First-principles data

formula  case  method  remark  Cu 2p3/2 XPS peak position on a Fermi-referenced binding-energy scale calibrated with one measured line [eV]  Cu 2p3/2 binding energy shift relative to the substrate peak [eV]
bare (111)-oriented copper surface  surface Cu atom (bonded to 9 Cu, and to Cl of the adsorbate; 0.1 Å above the adsorbate-free surface's top heavy atom; one of 3 alike) beside intact adsorbed TaCl5, coverage 1.14 per nm²  RPBE ΔSCF on r2SCAN+rVV10 geometries  its lab check passed, but had no case like this  932.68  -0.13